First-principles data

* Y2RhIr (Fm-3m): r²SCAN ε2 at 0.5 eV excluding the intraband (Drude) term 109, ε2 at 0.75 eV excluding the intraband (Drude) term 59, ε2 at 1 eV excluding the intraband (Drude) term 44, ε2 at 1.25 eV excluding the intraband (Drude) term 26, ε2 at 1.5 eV excluding the intraband (Drude) term 18, ε2 at 2 eV excluding the intraband (Drude) term 9.5
* VRhIrPt (Pmmm): r²SCAN ε2 at 0.5 eV excluding the intraband (Drude) term 63, ε2 at 0.75 eV excluding the intraband (Drude) term 45, ε2 at 1 eV excluding the intraband (Drude) term 50, ε2 at 1.25 eV excluding the intraband (Drude) term 46, ε2 at 1.5 eV excluding the intraband (Drude) term 45, ε2 at 2 eV excluding the intraband (Drude) term 51
* TiVB4 (P6/mmm): r²SCAN ε2 at 0.5 eV excluding the intraband (Drude) term 25, ε2 at 0.75 eV excluding the intraband (Drude) term 27, ε2 at 1 eV excluding the intraband (Drude) term 33, ε2 at 1.25 eV excluding the intraband (Drude) term 32, ε2 at 1.5 eV excluding the intraband (Drude) term 24, ε2 at 2 eV excluding the intraband (Drude) term 18
* BaPdP (P213): r²SCAN ε2 at 0.5 eV excluding the intraband (Drude) term 52, ε2 at 0.75 eV excluding the intraband (Drude) term 38, ε2 at 1 eV excluding the intraband (Drude) term 14, ε2 at 1.25 eV excluding the intraband (Drude) term 5.7, ε2 at 1.5 eV excluding the intraband (Drude) term 4.8, ε2 at 2 eV excluding the intraband (Drude) term 17
* K2Tl2Te2S (C2/m): r2SCAN+rVV10 ε2 at 0.5 eV excluding the intraband (Drude) term 13, ε2 at 0.75 eV excluding the intraband (Drude) term 13, ε2 at 1 eV excluding the intraband (Drude) term 18, ε2 at 1.25 eV excluding the intraband (Drude) term 12, ε2 at 1.5 eV excluding the intraband (Drude) term 7.0, ε2 at 2 eV excluding the intraband (Drude) term 3.7
* La10Sn3P3 (P-62m): r²SCAN ε2 at 0.5 eV excluding the intraband (Drude) term 47, ε2 at 0.75 eV excluding the intraband (Drude) term 25, ε2 at 1 eV excluding the intraband (Drude) term 18, ε2 at 1.25 eV excluding the intraband (Drude) term 21, ε2 at 1.5 eV excluding the intraband (Drude) term 21, ε2 at 2 eV excluding the intraband (Drude) term 14
* NiCuZnAl (F-43m): r²SCAN ε2 at 0.5 eV excluding the intraband (Drude) term 13, ε2 at 0.75 eV excluding the intraband (Drude) term 5.0, ε2 at 1 eV excluding the intraband (Drude) term 2.9, ε2 at 1.25 eV excluding the intraband (Drude) term 1.9, ε2 at 1.5 eV excluding the intraband (Drude) term 2.2, ε2 at 2 eV excluding the intraband (Drude) term 5.2
* Y3Mg3Rh2Al (P-62m): r²SCAN ε2 at 3 eV excluding the intraband (Drude) term 11, ε2 at 5 eV excluding the intraband (Drude) term 4.7
* Mg3RhAg (Cmcm): r²SCAN ε2 at 3 eV excluding the intraband (Drude) term 12, ε2 at 5 eV excluding the intraband (Drude) term 3.3
* Sr2Pd4Ge3P (P-4m2): r²SCAN ε2 at 0.5 eV excluding the intraband (Drude) term 56, ε2 at 0.75 eV excluding the intraband (Drude) term 51, ε2 at 1 eV excluding the intraband (Drude) term 33, ε2 at 1.25 eV excluding the intraband (Drude) term 30, ε2 at 1.5 eV excluding the intraband (Drude) term 21, ε2 at 2 eV excluding the intraband (Drude) term 10
* HfZrC (C2/m): r²SCAN ε2 at 0.5 eV excluding the intraband (Drude) term 27, ε2 at 0.75 eV excluding the intraband (Drude) term 28, ε2 at 1 eV excluding the intraband (Drude) term 27, ε2 at 1.25 eV excluding the intraband (Drude) term 24, ε2 at 1.5 eV excluding the intraband (Drude) term 19, ε2 at 2 eV excluding the intraband (Drude) term 13
* BaAg2In10 (Fmmm): r²SCAN ε2 at 0.5 eV excluding the intraband (Drude) term 137, ε2 at 0.75 eV excluding the intraband (Drude) term 87, ε2 at 1 eV excluding the intraband (Drude) term 74, ε2 at 1.25 eV excluding the intraband (Drude) term 57, ε2 at 1.5 eV excluding the intraband (Drude) term 44, ε2 at 2 eV excluding the intraband (Drude) term 25
* Zr6Ge2Si (P-62m): r²SCAN ε2 at 3 eV excluding the intraband (Drude) term 14, ε2 at 5 eV excluding the intraband (Drude) term 8.2
* NaNbB4 (P6/mmm): r²SCAN ε2 at 3 eV excluding the intraband (Drude) term 9.8, ε2 at 5 eV excluding the intraband (Drude) term 9.5
* BaPdAgIn (R3m): r²SCAN ε2 at 0.5 eV excluding the intraband (Drude) term 67, ε2 at 0.75 eV excluding the intraband (Drude) term 32, ε2 at 1 eV excluding the intraband (Drude) term 16, ε2 at 1.25 eV excluding the intraband (Drude) term 10, ε2 at 1.5 eV excluding the intraband (Drude) term 7.1, ε2 at 2 eV excluding the intraband (Drude) term 6.1
* Ni4PtSn (P6/mmm): r²SCAN ε2 at 3 eV excluding the intraband (Drude) term 8.9, ε2 at 5 eV excluding the intraband (Drude) term 7.1
* Sc4MgRh3 (P4/mmm): r²SCAN ε2 at 0.5 eV excluding the intraband (Drude) term 77, ε2 at 0.75 eV excluding the intraband (Drude) term 46, ε2 at 1 eV excluding the intraband (Drude) term 27, ε2 at 1.25 eV excluding the intraband (Drude) term 19, ε2 at 1.5 eV excluding the intraband (Drude) term 14, ε2 at 2 eV excluding the intraband (Drude) term 8.7
* BaMgPtGa2 (Imm2): r²SCAN ε2 at 0.5 eV excluding the intraband (Drude) term 54, ε2 at 0.75 eV excluding the intraband (Drude) term 38, ε2 at 1 eV excluding the intraband (Drude) term 39, ε2 at 1.25 eV excluding the intraband (Drude) term 30, ε2 at 1.5 eV excluding the intraband (Drude) term 25, ε2 at 2 eV excluding the intraband (Drude) term 18
* LaMgSiH (P4/nmm): r²SCAN ε2 at 3 eV excluding the intraband (Drude) term 18, ε2 at 5 eV excluding the intraband (Drude) term 7.9
* VRh6Sn (P4/mmm): r²SCAN ε2 at 0.5 eV excluding the intraband (Drude) term 80, ε2 at 0.75 eV excluding the intraband (Drude) term 51, ε2 at 1 eV excluding the intraband (Drude) term 61, ε2 at 1.25 eV excluding the intraband (Drude) term 67, ε2 at 1.5 eV excluding the intraband (Drude) term 63, ε2 at 2 eV excluding the intraband (Drude) term 51
* Sc5IrGa4 (P4/mmm): r²SCAN ε2 at 0.5 eV excluding the intraband (Drude) term 30, ε2 at 0.75 eV excluding the intraband (Drude) term 23, ε2 at 1 eV excluding the intraband (Drude) term 25, ε2 at 1.25 eV excluding the intraband (Drude) term 37, ε2 at 1.5 eV excluding the intraband (Drude) term 39, ε2 at 2 eV excluding the intraband (Drude) term 25
* Hf2Co (Fd-3m): r²SCAN ε2 at 0.5 eV excluding the intraband (Drude) term 47, ε2 at 0.75 eV excluding the intraband (Drude) term 42, ε2 at 1 eV excluding the intraband (Drude) term 55, ε2 at 1.25 eV excluding the intraband (Drude) term 36, ε2 at 1.5 eV excluding the intraband (Drude) term 26, ε2 at 2 eV excluding the intraband (Drude) term 27
* Sc10Si3Sb3 (P-62m): r²SCAN ε2 at 3 eV excluding the intraband (Drude) term 12, ε2 at 5 eV excluding the intraband (Drude) term 10
* CaPd4CuGa2 (R-3m): r²SCAN ε2 at 3 eV excluding the intraband (Drude) term 7.9, ε2 at 5 eV excluding the intraband (Drude) term 5.6